First-principles data

1. CuHgTeI [R3m]: r2SCAN+rVV10 net magnetization 0.00 Bohr magnetons per atom
2. Bi3O2S3 [I4/mmm]: r2SCAN+rVV10 net magnetization 0.00 Bohr magnetons per atom
3. SrCaSn [P4/nmm]: r2SCAN+rVV10 net magnetization 0.00 Bohr magnetons per atom
4. Ga2S3 [Imm2]: r2SCAN+rVV10 net magnetization 0.00 Bohr magnetons per atom
5. BiAuO2 [C2/c]: r2SCAN meta-GGA net magnetization 0.00 Bohr magnetons per atom
6. LiFeSi [P21/m]: r2SCAN meta-GGA net magnetization 0.00 Bohr magnetons per atom
7. La2YbRh2 [Cmmm]: DFT (PBE) net magnetization 0.00 Bohr magnetons per atom
8. K4MgAs2 [R-3m]: r2SCAN+rVV10 net magnetization 0.00 Bohr magnetons per atom
9. RhPtAlSi [P21]: r2SCAN meta-GGA net magnetization 0.00 Bohr magnetons per atom
10. Hf2ZrSe6 [P-31m]: r2SCAN meta-GGA net magnetization 0.00 Bohr magnetons per atom
11. SrLaOs2N4 [P4/mmm]: r2SCAN meta-GGA net magnetization 0.00 Bohr magnetons per atom
12. α-BeCl2: r2SCAN+D3 net magnetization 0.00 Bohr magnetons per atom
13. Yb2Ge [Fm-3m]: r2SCAN meta-GGA (remark: the magnetic order is undecided) net magnetization 0.05 Bohr magnetons per atom
14. Tl2MgBr2Cl2 [I4/mmm]: r2SCAN+rVV10 net magnetization 0.00 Bohr magnetons per atom
15. double perovskite K2NaAlH6: HSE06+D3 net magnetization 0.00 Bohr magnetons per atom
16. Y3AlN [Pm-3m]: r2SCAN meta-GGA net magnetization 0.00 Bohr magnetons per atom
17. matlockite (PbClF) [P4/nmm]: optB86b-vdW net magnetization 0.00 Bohr magnetons per atom
18. PbB2O4 [Pbcn]: r2SCAN meta-GGA net magnetization 0.00 Bohr magnetons per atom
19. RbMoSbO6 [Ima2]: r2SCAN meta-GGA net magnetization 0.00 Bohr magnetons per atom
20. hexagonal Y2O3 [P-3m1]: HSE06 hybrid DFT net magnetization 0.00 Bohr magnetons per atom
21. TiReRuGa [F-43m]: r2SCAN meta-GGA net magnetization 0.00 Bohr magnetons per atom
22. ordered Mg2.5Hg0.5Ga1.5Al0.5 [R3m]: r2SCAN meta-GGA net magnetization 0.00 Bohr magnetons per atom
23. ZrPtP [P63/mmc]: DFT (PBEsol) net magnetization 0.00 Bohr magnetons per atom
24. PTeCl9 [Ima2]: r2SCAN+D4 net magnetization 0.00 Bohr magnetons per atom